DFT results

DFT (r2SCAN) predicts that Mg3Ti2O7 in Cmc21 has an electron Frohlich coupling of 4.14, an electron polaron binding of 353 meV, an electron polaron mass of 9.1 m_e, a hole Frohlich coupling of 3.80, a hole polaron binding of 334 meV and a mean longitudinal polar phonon of 81 meV.

HSE06 + SOC predicts that free carriers (electrons) in hexagonal La₃AgGeS₇ in P6₃, #173 has a Seebeck coefficient at 600 K (doping 1e+18 per cm³) of -613 μV/K, a Seebeck coefficient at 600 K (doping 1e+19 per cm³) of -415 μV/K, a Seebeck coefficient at 600 K (doping 1e+20 per cm³) of -219 μV/K and a Seebeck coefficient at 600 K (doping 1e+21 per cm³) of -51 μV/K.

HSE06 + SOC gives electrons in Ag2HgSnTe2Se2 in C2 a Seebeck coefficient at 300 K (doping 1e+18 per cm³) of -166 μV/K and a Seebeck coefficient at 300 K (doping 1e+19 per cm³) of -52 μV/K.

DFT (r2SCAN) predicts that LiNd2OsO6 in P21/c has an energy of formation of -2.67 eV/atom.

DFT (r2SCAN) predicts that monoclinic Ca₂AlSbO₆ in P2₁/c, #14 has a rms displacement at 298 K (Ca, a) of 0.076 Å, a rms displacement at 298 K (Ca, b) of 0.078 Å, a rms displacement at 298 K (Ca, c) of 0.076 Å, a rms displacement at 298 K (Al, a) of 0.060 Å, a rms displacement at 298 K (Al, b) of 0.059 Å and a rms displacement at 298 K (Al, c) of 0.058 Å.

r²SCAN + SOC gives valence-band holes in rhombohedral Bi₂GeSe₄ in R3̄m, #166 (remark: The undoped crystal's own electrons and holes change the coefficient by 10 μV/K or more up to 10¹⁹ per cm³ at 600 K and up to 10²⁰ at 900 K, and the second set's often at heavier doping and lower temperature too. Those values hang on the gap, and on giving electrons and holes the same relaxation time. r2SCAN usually makes a gap too narrow. HSE06 gives these bands a gap of 0.33 eV) a Seebeck coefficient at 300 K (doping 1e+18 per cm³) of 375 μV/K, a Seebeck coefficient at 300 K (doping 1e+19 per cm³) of 236 μV/K, a Seebeck coefficient at 300 K (doping 1e+20 per cm³) of 158 μV/K and a Seebeck coefficient at 300 K (doping 1e+21 per cm³) of 73 μV/K.

r²SCAN + SOC gives orthorhombic ZrPdSi in Pnma, #62 (remark: The undoped crystal's own electrons and holes change the coefficient by 10 μV/K or more up to 10²¹ per cm³ at 300 K, up to 10²¹ at 600 K and up to 10²¹ at 900 K, and the second set's often at heavier doping and lower temperature too. Those values, of which some even have their sign reversed, hang on the overlap, and on giving electrons and holes the same relaxation time. HSE06 gives these bands no gap) a undoped Seebeck coefficient (c, 300 K) of -35 μV/K, a undoped Seebeck coefficient (c, 600 K) of -32 μV/K and a undoped Seebeck coefficient (c, 900 K) of -47 μV/K.

DFT (r2SCAN) gives rhombohedral Y₆WO₁₂ in R3̄, #148 a rms displacement along one axis at 298 K (Y) of 0.067 Å, a rms displacement along one axis at 298 K (W) of 0.056 Å and a rms displacement along one axis at 298 K (O) of 0.079 Å.

DFT (r2SCAN) predicts that monoclinic Na₂BaSi₂O₆ in P2₁, #4 has a rms displacement at 298 K (Si, a) of 0.089 Å, a rms displacement at 298 K (Si, b) of 0.076 Å, a rms displacement at 298 K (Si, c) of 0.082 Å, a rms displacement at 298 K (O, a) of 0.116 Å, a rms displacement at 298 K (O, b) of 0.103 Å and a rms displacement at 298 K (O, c) of 0.109 Å.

DFT (r2SCAN) predicts that monoclinic Na₃GaB₄O₉ in P2₁/m, #11 (300 K) has a median free path (heat carriers) of 27 nm, a median speed (heat carriers) of 3.2 km/s and a median lifetime (heat carriers) of 7.3 ps.

DFT (r2SCAN) predicts that rhombohedral Zr₂FeNiSb₂ in R3m, #160 has a largest longitudinal e of 0.57 C/m², a largest longitudinal d of 3.9 pC/N, a largest shear d of 7.1 pC/N, a size of hydrostatic d of 1.0 pC/N, a largest longitudinal g of 15.2 mV m/N and a largest thickness coupling k2 of 0.6 %.

DFT (r2SCAN) predicts that HgAl2S4 in I-4 has an elastic constant (C11) of 62.5 GPa, an elastic constant (C12) of 29.8 GPa, an elastic constant (C13) of 36.8 GPa, an elastic constant (C33) of 63.2 GPa, an elastic constant (C44) of 33.1 GPa and an elastic constant (C66) of 31.3 GPa.